Calculated properties

a single Mo adatom on one layer of pseudomorphic Zn on Cu(100) was studied in RPBE (remark: not checked against measurements; the adatom is metastable, as it's lower once it enters or rearranges the surface; the adatom is partly embedded, or the surface buckles under it; the added element's arrangement is assumed), where its hopping diffusion barrier in the easiest direction equals 0.387 eV.